Computed values

formula; symmetry; system; functional; remark; result
ordered Hg0.6Zn0.4Te; I-4m2; -2.4% uniaxial strain parallel to [001]; BEEF-vdW; doubtful: the result may have an error that comes from the set-up or the analysis; lowest optical phonon at the zone centre (negative if imaginary) -54.24 cm⁻¹
Ba2SrS3; P-3m1; -; DFT-LDA; -; "lowest optical phonon at the zone centre (negative if imaginary) 71.15 cm⁻¹; mean electronic relative permittivity 5.136; long-wavelength refractive index (mean over directions) 2.266; birefringence (extraordinary less ordinary index) 0.005"
FeIr7; Fm-3m; pressure: 5 GPa; r2SCAN meta-GGA; not the ground state; lowest optical phonon at the zone centre (negative if imaginary) 92.31 cm⁻¹
MnBeGeSiAs4; I-4; -; DFT (PBEsol); -; lowest optical phonon at the zone centre (negative if imaginary) 81.62 cm⁻¹
RuNi; R-3m; -; HSE06 hybrid DFT; -; lowest optical phonon at the zone centre (negative if imaginary) 155.4 cm⁻¹
CaTi2Ga4; I4/mmm; -; DFT (PBEsol); -; "lowest optical phonon at the zone centre (negative if imaginary) 114.5 cm⁻¹; resistivity from phonons at 300 K (in the basal plane) 54.71 μΩ cm; resistivity from phonons at 300 K (along c) 24.36 μΩ cm; electron-phonon coupling constant λ 0.528; electrons' mean free path at 300 K 3.870 nm"
NbNi2Cu; P4/mmm; -; HSE06 hybrid DFT; -; lowest optical phonon at the zone centre (negative if imaginary) -85.08 cm⁻¹
SnCdS2; P3m1; -; PET-MAD-S 1.6 (machine-learned potential); -; lowest optical phonon at the zone centre (negative if imaginary) 41.77 cm⁻¹